DFT results

When Al3As2Sb in Cm, #8 is calculated with PET-OMAD-S (machine-learned potential), the Debye temperature Θ_D from the average sound velocity is 328.3 K. We ran PET-OMat-S (machine-learned potential) on InGa2As2Sb in Imm2, #44 and found that its Debye temperature Θ_D from the average sound velocity is 253.6 K. We ran MACE-MPA-0 (machine-learned potential) on GaP in P63/mmc, #194 and found that its Debye temperature Θ_D from the average sound velocity is 319.3 K. When GaP (zincblende, F-43m) is measured, the Debye temperature is 460 K (0 K). When In6NP5 in C222 is calculated with GFN1-xTB (tight binding), the Debye temperature Θ_D from the average sound velocity is 264.1 K. When KSr2AsI2 in P-6m2 is calculated with GGA-PBEsol, the Debye temperature Θ_D from the average sound velocity is 179.8 K. When Al3Ga3As4P2 in Cm, #8 is calculated with PET-OMAD-S+D3(BJ) (machine-learned potential), the Debye temperature Θ_D from the average sound velocity is 359.6 K. When InBN2 in P-4m2, #115 is calculated with GGA-PBE, the Debye temperature Θ_D from the average sound velocity is 638.9 K. We ran GGA-PBE on Ni in Fm-3m and found that its Debye temperature Θ_D from the average sound velocity is 482.9 K. In experiments on it, the Debye temperature is 450 K (calorimetric, low-temperature limit).